First-principles data

* PbZnS2 (R-3m, No. 166), In-for-Pb substitution, at a (0001) biaxial strain of -4.5% (ordered structure's axes), site fraction 1/8: rev-vdW-DF2 lattice constant a 3.749 Å, lattice constant c 48.26 Å, mean distance from the doped site to its 3 nearest neighbours 2.444 Å, change in volume per atom 0.651 %
* WTiTe3Se, 2D slab: GGA-PBEsol density of states within about 0.4 eV of the Fermi level 0.637 states/eV per atom, energy of mixing from WTiTe4 and WTiSe4 as such sheets -15.16 meV/atom
* Y4Ti3SnO14 (R-3m): r²SCAN volume 12.0 Å³ per atom
* ordered Mg0.5Hg0.5Se (P-4m2, No. 115): HSE06@PBE theoretical band gap 1.47 eV
* indium phosphide (InP), (110) thin film, thickness: approx. 12 Å: HSE06@PBE ionization energy 5.56 eV
* CoPd2Ni (Pmm2), (110) surface, 8.5 Å film: r²SCAN work function 4.92 eV
* manganese distannide (MnSn2) (I4/mcm, No. 140), (101) facet, thickness t = 10.3 Å: GGA-PBEsol density of states within about 0.2 eV of the Fermi level 0.611 states/eV per atom, spin polarisation near the Fermi level -22.86 %, largest spin moment on one atom 2.750 μB
* CoPtSi4 (R-3m): r²SCAN+rVV10 formation energy -0.44 eV per atom
* frohbergite (iron ditelluride), (001) facet, thickness t = 5.8 Å: SevenNet-0 (machine-learned potential) surface energy 0.79 J/m²
* W2MoReS8 (Pmm2, No. 25), neutral missing W atom (site 2 of 2), 24-atom supercell: rev-vdW-DF2 (remark: doubtful: the cells may differ in a second way, such as a distortion that only some of them made, so their differences needn't come from the stated change) density of states within about 0.4 eV of the Fermi level 0.501 states/eV per atom
* Al2NP (R3m, No. 160): HSE theoretical band gap 0.17 eV
* YInAlGaO6 (R3): r²SCAN (remark: doubtful: it includes the strain energy of another functional's geometry) energy of mixing from YInGa2O6 and YInAl2O6 in the R3 structure -4.056 meV/atom
* (100)-oriented Mg3Zn2HgO6 surface (C2, No. 5), thickness t = 9.8 Å: r²SCAN+SOC (remark: doubtful: it includes the strain energy of another functional's geometry) surface energy 1.21 J/m²
* ZrTiO4 (C2/m), F substituting for O (site 1 of 4), 1 in 24: GGA-PBEsol substitution energy 0.29 eV
* TiNbCN (R3m, No. 160), neutral missing Nb atom, 28-atom supercell: GGA-PBEsol density of states within about 0.4 eV of the Fermi level 0.286 states/eV per atom
* Ca4SnPbO8 (P2/m): GGA-PBEsol (remark: doubtful) hole mass (harmonic mean over directions) 2.398 m_e
* ZrNbCN (R3m, No. 160), neutral Zr-on-Nb antisite, 28-atom supercell: LAK density of states within about 0.4 eV of the Fermi level 0.294 states/eV per atom
* Mg6TeSe5 (P31m, No. 157): LDA theoretical band gap 2.21 eV
* (010)-oriented AuCuSn8 surface (C222, No. 21), thickness t = 11.6 Å: r²SCAN (remark: doubtful) density of states within about 0.2 eV of the Fermi level 0.457 states/eV per atom
* lautite (CuAsS), (010) facet, thickness t = 3.8 Å: revPBE+D3(BJ) surface energy 0.79 J/m²
* beta-PdCu, neutral Pd-on-Cu antisite, supercell size: 32 atoms, chemical potential limit: Cu-rich: PET-OMat-S (machine-learned potential) formation energy 0.76 eV
* Hf2Mo2CN (Cmmm, No. 65): GGA-PBEsol lattice constant a 6.963 Å, lattice constant b 7.617 Å, lattice constant c 3.111 Å, density 11.57 g/cm³, mean distance to the nearest neighbour 2.126 Å, shortest distance between two atoms 2.082 Å
* (001)-oriented rock-salt hafnium nitride surface (Fm-3m, No. 225), thickness t = 15.9 Å: optB88-vdW (remark: doubtful: it includes the strain energy of another functional's geometry) surface energy 1.87 J/m²
* Co4NiSi10 (R-3m): MACE-MPA-0 (machine-learned potential) elastic constant C44 60.15 GPa, Poisson's ratio (Hill average) 0.337